{"compound": "SrY6Te8", "space_group": "Fm-3m", "method": "r2SCAN+rVV10", "λ_dip (reflectance) [nm]": 710, "reflectance at the local minimum of the reflection spectrum [%]": 9}
{"compound": "Ti4RhCu", "space_group": "Cmmm", "method": "r2SCAN", "λ_dip (reflectance) [nm]": 690, "reflectance at the local minimum of the reflection spectrum [%]": 60}
{"compound": "Ba5SrIn3", "space_group": "P63/mcm", "method": "r2SCAN", "λ_dip (reflectance) [nm]": 510, "reflectance at the local minimum of the reflection spectrum [%]": 41}
{"compound": "V6SnSi", "space_group": "Pm-3", "method": "r2SCAN", "λ_dip (reflectance) [nm]": 440, "reflectance at the local minimum of the reflection spectrum [%]": 55}
{"compound": "Sr5LaZn6", "space_group": "Cmmm", "method": "r2SCAN", "λ_dip (reflectance) [nm]": 720, "reflectance at the local minimum of the reflection spectrum [%]": 60}
{"compound": "MgRuAs", "space_group": "Pnma", "method": "r2SCAN", "λ_dip (reflectance) [nm]": 570, "reflectance at the local minimum of the reflection spectrum [%]": 44}
{"compound": "tin ditelluride", "space_group": "P63mc", "method": "r2SCAN+rVV10", "λ_dip (reflectance) [nm]": 420, "reflectance at the local minimum of the reflection spectrum [%]": 37}
{"compound": "Sc2IrGa2", "space_group": "P4/mbm", "method": "r2SCAN", "λ_dip (reflectance) [nm]": 600, "reflectance at the local minimum of the reflection spectrum [%]": 45}
{"compound": "La3ScO", "space_group": "Pm-3m", "method": "r2SCAN+rVV10", "λ_dip (reflectance) [nm]": 740, "reflectance at the local minimum of the reflection spectrum [%]": 64}
{"compound": "Sc5IrAu2", "space_group": "Pbam", "method": "r2SCAN", "λ_dip (reflectance) [nm]": 440, "reflectance at the local minimum of the reflection spectrum [%]": 39}
{"compound": "Sr2Zn3Al2", "space_group": "C2/m", "method": "r2SCAN", "λ_dip (reflectance) [nm]": 700, "reflectance at the local minimum of the reflection spectrum [%]": 58}
{"compound": "BaIn2GaGe", "space_group": "Imm2", "method": "r2SCAN", "λ_dip (reflectance) [nm]": 550, "reflectance at the local minimum of the reflection spectrum [%]": 58}
{"compound": "YMg2", "space_group": "Fd-3m", "method": "r2SCAN", "λ_dip (reflectance) [nm]": 610, "reflectance at the local minimum of the reflection spectrum [%]": 43}
{"compound": "ScCuAl5", "space_group": "P4/mmm", "method": "r2SCAN", "λ_dip (reflectance) [nm]": 720, "reflectance at the local minimum of the reflection spectrum [%]": 49}
{"compound": "BaAuSi", "space_group": "P213", "method": "r2SCAN", "λ_dip (reflectance) [nm]": 480, "reflectance at the local minimum of the reflection spectrum [%]": 37}
{"compound": "Y3Mg3IrZn2", "space_group": "P-62m", "method": "r2SCAN", "λ_dip (reflectance) [nm]": 440, "reflectance at the local minimum of the reflection spectrum [%]": 42}
{"compound": "Mg3HfPd12", "space_group": "P4/mmm", "method": "r2SCAN", "λ_dip (reflectance) [nm]": 740, "reflectance at the local minimum of the reflection spectrum [%]": 50}
{"compound": "TaNb6", "space_group": "I4/mmm", "method": "r2SCAN", "λ_dip (reflectance) [nm]": 580, "reflectance at the local minimum of the reflection spectrum [%]": 51}
{"compound": "Ba3Pd4Zn2", "space_group": "C2/m", "method": "r2SCAN", "λ_dip (reflectance) [nm]": 520, "reflectance at the local minimum of the reflection spectrum [%]": 42}
{"compound": "CaHfSb2", "space_group": "R3m", "method": "r2SCAN+rVV10", "λ_dip (reflectance) [nm]": 610, "reflectance at the local minimum of the reflection spectrum [%]": 34}
{"compound": "Au4BiSb", "space_group": "F-43m", "method": "r2SCAN", "λ_dip (reflectance) [nm]": 610, "reflectance at the local minimum of the reflection spectrum [%]": 50}
{"compound": "SrRhCu2", "space_group": "R3m", "method": "r2SCAN", "λ_dip (reflectance) [nm]": 670, "reflectance at the local minimum of the reflection spectrum [%]": 47}
{"compound": "NiPtTe2", "space_group": "P3m1", "method": "r2SCAN+rVV10", "λ_dip (reflectance) [nm]": 440, "reflectance at the local minimum of the reflection spectrum [%]": 28}
{"compound": "Ba3Mg7Pt4", "space_group": "C2/m", "method": "r2SCAN", "λ_dip (reflectance) [nm]": 400, "reflectance at the local minimum of the reflection spectrum [%]": 43}